SevenNet-l3i5 (machine-learned potential) run on LaRhSn(10-10) (P-62m, No. 189), 19.3 Å thick finished: surface energy per unit area = 0.7 J m⁻²
r2SCAN run on GaAl3PAs3 (Amm2, No. 38), neutral Ga-on-P antisite defect (Ga_{P}), 64-atom host supercell finished: total spin magnetic moment of the cell = 2 Bohr magnetons, largest atomic spin magnetic moment = 0.284 Bohr magnetons
r2SCAN run on Ca3ZnMnO6 (R-3c, No. 167), substitutional In on the Zn site (In_{Zn}), 1 of 4 replaced (remark: not the ground state) finished: a-axis lattice constant = 9.122 angstrom, cell length c = 10.66 angstrom, ⟨dNN⟩ (dopant site, 6-fold coordination) = 2.175 angstrom, change in cell volume per atom = 1.043 %
PBEsol run on TiPd6In (P4/mmm, No. 123), neutral Pd vacancy (V_{Pd}) (next to 2 In, 8 Pd and 2 Ti), 32-atom supercell, referenced to the pure elements finished: E_form = 1.9 eV
r2SCAN run on Cd5ZnS6 (P31m, No. 157), substitutional N on the S site (N_{S}) (site 1 of 3), 1 of 18 replaced (remark: doubtful) finished: total spin magnetic moment of the cell = 0.251 Bohr magnetons, largest atomic spin magnetic moment = 0.087 Bohr magnetons
r2SCAN run on Hg2PoTe (P4/mmm, No. 123), substitutional As on the Po site (As_{Po}), 1 of 8 replaced finished: N(E) within ~0.4 eV of EF = 0.555 states/eV per atom
HSE06 run on Ta2Ni3(110) (P4/nmm, No. 129), 6.6 Å thick (remark: doubtful: it includes the strain energy of another functional's geometry) finished: surface energy per unit area = 2.4 J m⁻²
r2SCAN+rVV10 run on Pd2CuSn (P4/mmm, No. 123), neutral Sn vacancy (V_{Sn}), 32-atom host supercell (remark: doubtful: the average over energy may be far from the value at the Fermi level itself, and can even change the other way) finished: N(E) within ~0.4 eV of EF = 0.319 states/eV per atom